Computed values

1. MgO [Fm-3m], C on Mg's site, charge +2, C relaxed off the site, no free-carrier scattering, 1e20 defects/cm³: r2SCAN + T-matrix and Boltzmann transport (remark: this method missed its lab check on dopants that give free carriers; the defect's scattering is probably a little low) lattice thermal conductivity at 200 K 51.8 W/(m K), lattice thermal conductivity at 400 K 28.1 W/(m K), lattice thermal conductivity at 600 K 19.3 W/(m K)
2. Cl(ads) as an atomic adsorbate on Si-terminated Mo3Si(110): r2SCAN+rVV10//rev-vdW-DF2 (remark: the same calculation in rev-vdW-DF2 missed its lab check) adsorption energy (negative if bound) -3.35 eV, formation energy (against HCl(g) and H2(g)) -1.08 eV
3. bare Mo(110), TiCl4 adsorbed, 1.12 nm² cell: transition-state theory on optB88-vdW//r2SCAN+rVV10 (remark: not checked against measurements; the adsorbed molecule has a nearly broken bond) Arrhenius activation energy of molecular desorption (250 °C) 3.46 eV, log10 of the rate constant of molecular desorption in s⁻¹ (150 °C) -24.7, log10 of the rate constant of molecular desorption in s⁻¹ (250 °C) -16.8, log10 of the rate constant of molecular desorption in s⁻¹ (350 °C) -11.4, log10 of the rate constant of molecular desorption in s⁻¹ (450 °C) -7.6
4. (O2)_i in a-InZnO (In:Zn = 1:2), at a site beside a void where it rests at charge 0 as a triplet O2 molecule, with O bonded to no metal, and O bonded to no metal: HSE06 (relaxed in HSE06) (remark: a learned potential made the glass; not checked against measurements, and a related check on crystals missed; one site in one model) transition level below conduction band (0/-2) 0.66 eV, transition level below conduction band (0/-1) 0.58 eV, transition level below conduction band (-1/-2) 0.73 eV
5. theta-alumina, Ga replacing Al, in its lowest form at each charge: r2SCAN (remark: not checked against measurements) relaxation volume (charge 0) 2.3 Å³, slope of the formation energy with tensile biaxial strain in the (001) plane (charge 0) -40 meV/%, slope of the formation energy with tensile strain under uniaxial stress along [100] (charge 0) -11 meV/%
6. gas-phase ion-pair formation e⁻ + APTES → CH3CH2OSi(CH2CH2)(OCH2CH3)2⁻ (rearranged) + CH2NH2⁺ + e⁻, parent molecule: (3-aminopropyl)triethoxysilane: B2GP-PLYP-D3(BJ)//ωB97X-D3(BJ) (remark: not checked against measurements) thermochemical threshold energy at 0 K 9.06 eV
7. the gas-phase ion-pair formation e⁻ + Sn(NEtMe) → Sn⁻ + NEtMe⁺ (rearranged) + e⁻: B2GP-PLYP-D3(BJ)//ωB97X-D3(BJ) (remark: not checked against measurements) thermochemical threshold energy at 0 K 6.63 eV
8. vapor-phase conversion of WBr5 and CH3 into WBr4 and CH3Br by an abstraction mechanism: ωB97M-V//ωB97X-D3(BJ) (remark: this method missed its lab check on activation energies; strong spin-orbit coupling is left out) activation enthalpy at 298 K (from separated reactants, triplet path) 2.2 kJ/mol
9. gaseous Si(nPr), name: propylsilicon: CCSD(T)//ωB97X-D3(BJ) (remark: not checked against measurements) vertical ionization energy 6.96 eV, adiabatic ionization energy 6.71 eV, vertical electron affinity 0.79 eV, anion vertical detachment energy 0.94 eV
10. gaseous Ir(allyl)2, name: bis(allyl)iridium: PBE0-D3(BJ)//ωB97X-D3(BJ) (remark: not checked against measurements) vertical ionization energy 7.37 eV, adiabatic ionization energy 6.69 eV, vertical electron affinity 1.03 eV, adiabatic electron affinity 1.29 eV, anion vertical detachment energy 1.41 eV
11. wurtzite GaN [P63mc], interstitial Zn, charge +2: r2SCAN distance from Zn to N (the 3 nearest N) 2.00 Å, stretching force constant between Zn and N (the 3 nearest N) 7.2 eV/Å², distance from Zn to Ga (the 3 nearest Ga) 2.38 Å, stretching force constant between Zn and Ga (the 3 nearest Ga) 7.4 eV/Å², distance from Zn to Ga (the 4th to 6th nearest Ga) 2.52 Å, stretching force constant between Zn and Ga (the 4th to 6th nearest Ga) 5.4 eV/Å²
12. MoCl5 adsorbed on amorphous SiO2 with 2.1 OSiMe3 and 2.1 OH per nm², coverage 0.69 per nm², intact: rev-vdW-DF2//r2SCAN+rVV10 (remark: not checked against measurements; distant slab atoms move, so it may depend on the cell's size; one small patch, and a learned potential made the glass; the surface is metastable, as it has a lower form) adsorption energy (negative if bound) -0.63 eV
13. orthorhombic Pca2₁ Hf0.5Zr0.5O2, (111) film at +1% biaxial strain, one quasi-random Hf16Zr16O64 cell: r2SCAN+rVV10 volume per cation site 33.89 Å³, mean polar displacement of the anions from their fluorite sites 0.279 Å, mean in-plane stress (positive if tensile) 3.7 GPa
14. Al,Y-codoped m-HfO2 (P21/c), 6.25% Al and 6.25% Y per cation site, compensating V_O on 3.12% of O sites, stress-free, one quasi-random Hf28Al2Y2O62 cell: HSE06 (remark: not checked against measurements) shortest edge of the pseudocubic cell 5.156 Å, middle edge of the pseudocubic cell 5.161 Å, longest edge of the pseudocubic cell 5.300 Å
15. the reaction CH3NC(CH3)NC* → CH2NC(CH3)NC* + H* on Ni(111): harmonic transition-state theory on optB88-vdW//rev-vdW-DF2 (remark: the same calculation in rev-vdW-DF2 missed its lab check on barriers) log10 of the forward rate constant in s⁻¹ (200 °C) 4.6, log10 of the forward rate constant in s⁻¹ (300 °C) 6.0, log10 of the forward rate constant in s⁻¹ (400 °C) 6.9, log10 of the backward rate constant in s⁻¹ (300 °C, per site at unit coverages) 6.5
16. isolated neutral He–Cr atom pair, lowest electronic state found, relative to the separate atoms: scalar-relativistic LDA (remark: not checked against measurements) interaction energy (0.05 Å apart) 9665.1 eV, interaction energy (0.07 Å apart) 6128.0 eV, interaction energy (0.1 Å apart) 3632.5 eV, interaction energy (0.125 Å apart) 2565.4 eV, interaction energy (0.15 Å apart) 1907.0 eV, interaction energy (0.2 Å apart) 1152.0 eV
17. reaction RuH(PF3)2* → Ru(PF3)2* + H* on Ru/Si-terminated CsCl-type RuSi(110): r2SCAN+rVV10//rev-vdW-DF2 (remark: the same calculation in rev-vdW-DF2 missed its lab check) activation barrier from the adsorbed reactant 0.66 eV
18. amorphous Si3N4 film surface with NH2 and NH site densities of 4.3 and 4.3 nm⁻², respectively, reaction C3H7Cl2Si* + H2O → C3H8Cl2OSi + H* at a full inhibitor layer of trichloro(propyl)silane (bound by Si(nPr)Cl3 + H* → SiC3H7Cl2* + HCl; 2.6 per nm²), 1.16 nm² cell: ωB97M-V//r2SCAN+rVV10 (remark: r2SCAN+rVV10 missed its lab check on layers' densities and losses; a higher saddle may lie on the way; its edge-sharing tetrahedra may be unusually reactive; one patch of a glass that a learned potential made; the slab has a lower form) activation barrier (from the adsorbed state) 1.29 eV, transition-state energy (relative to the separated reactants) 0.92 eV
19. gas-phase dissociative ionization e⁻ + nHexNH2 → CH3CH2CH2CH2CH2CH2NH⁺ (rearranged) + H + 2 e⁻, parent molecule: hexylamine: CCSD(T)//ωB97X-D3(BJ) thermochemical threshold energy at 0 K 9.38 eV
20. abstraction transition state of GeH4(g) + H(g) → GeH3(g) + H2(g), doublet path: ωB97X-D3(BJ) Ge-H distance (breaking bond) 1.59 Å, Ge-H Mayer bond order (breaking bond) 0.82, H-H distance (forming bond) 1.36 Å, H-H Mayer bond order (forming bond) 0.12
21. gas-phase reaction RuCp(dmpd) + NH3 → Ru(dmpd)(NH2) + CpH, dmpd: 2,4-dimethylpentadienyl: PBE0-D3(BJ) (remark: not checked against measurements) reaction enthalpy at 298 K 233.0 kJ/mol, reaction entropy at 298 K and 1 bar 39 J/(mol K)
22. a-Ga-Zn-O (cation ratio Ga:Zn = 5:1), Ga atom (bonded to 4 O; to 5 O without the defect; 2.84 Å from the defect) at an O vacancy (charge +2; the missing O was bonded to 3 Ga; nearest metals Ga at 2.3 Å, Ga at 2.3 Å, Ga at 2.6 Å, Ga at 2.8 Å and Ga at 3.5 Å): LAK on r2SCAN geometries (remark: such values missed their lab check; a learned potential made the glass) quadrupole coupling C_Q of ⁷¹Ga 18.3 MHz
23. Ta_3 cluster on the clean RuO2(110) surface, lowest form found, including any reaction with the surface: RPBE (remark: the same calculation in r2SCAN+rVV10 missed its lab check; an atom lies within the surface; it reacts with the surface, and a lower structure may well be missing; the slab's magnetism may be an artefact) binding energy per atom against isolated adatoms (positive if bound) -0.03 eV, energy per atom relative to the bulk metal -2.90 eV, binding energy per atom against free atoms (positive if bound) 10.37 eV
24. zinc blende gallium arsenide [F-43m], Hf replacing Ga, charge +1, atom: As with 3 Ga at 2.48 Å and 1 Hf at 2.57 Å, 2.6 Å from the defect: r2SCAN Bader charge of As (ground state) -0.92 e, change in the Bader charge of As (from the perfect crystal) -0.25 e
25. pseudomorphic In0.5Ga0.5P on GaAs(001), As atom (bonded to 4 Ga at 2.45 to 2.46 Å; 2.1 Å into the GaAs from the interface) in a stack: HSE06 (remark: one small model of the interface; the alloy is an ordered stand-in) intrinsic-atomic-orbital (IAO) charge of As (ground state) -0.08 e
26. polar orthorhombic (Pca21) HfO2 with Sr on 3.12% of the cation sites and compensating vacancies on 1.56% of the O sites, (001) film at 0% biaxial strain, one quasi-random Hf31SrO63 cell, uniform polarization reversal with the polar and spacer layers swapping roles: r2SCAN (remark: the same calculation in r2SCAN+rVV10 missed its lab check; real films switch at far lower fields) intrinsic coercive field from the path's steepest slope (forward) 18.8 MV/cm, intrinsic coercive field from the path's steepest slope (backward) 12.5 MV/cm
27. HfZrO4 [Pc], vacancy of Zr, polar orthorhombic phase, Hf and Zr in alternate (001) planes, charge -1, spin 1/2, about C1 symmetry, nucleus: Hf with 7 O at 2.05 to 2.32 Å, 4.18 Å from the atom with the most spin: HSE06 (remark: the state is in doubt) net spin on the atom (in its Voronoi cell) 0.000 electrons
28. gaseous Ni(acac)2, acac: acetylacetonate: PBE0-D3(BJ) (remark: a ground state's spin is unsure) Ni-O distance (centre to ligand) 1.857 Å, intrinsic atomic orbital charge on the central Ni 1.10 e, Bader charge on the central Ni 1.18 e
29. bare RuAl(110), Cl atom (bonded to B) of intact adsorbed BCl3, coverage 1.00 per nm²: r2SCAN ΔSCF on r2SCAN+rVV10 geometries (remark: not checked against measurements; at best metastable, as a reacted form is lower) initial-state part of the Cl 2p3/2 shift (relative to Cl bonded to B in gaseous BCl3, after adding the adsorbate-free surface's work function) 0.94 eV
30. gas-phase ion-pair formation e⁻ + SiMe3(OH) → SiMe3⁺ + OH⁻ + e⁻: PBE0-D3(BJ)//ωB97X-D3(BJ) (remark: not checked against measurements) thermochemical threshold energy at 0 K 10.01 eV
31. monoclinic (P21/c) ZrO2 with Nb on 3.12% of the cation sites and N on 1.56% of the anion sites, stress-free, one quasi-random Zr31NbO63N cell: r2SCAN+rVV10 (remark: not checked against measurements) energy relative to the polar Pca21 phase -36.9 meV per formula unit
32. tetragonal barium titanate, Cr replacing Ba: HSE06 (remark: the perfect host is probably unstable at 0 K) distance from the Cr atom to its nearest neighbour, O (charge 0) 2.01 Å, displacement of the Cr atom from the lattice site (charge 0) 1.26 Å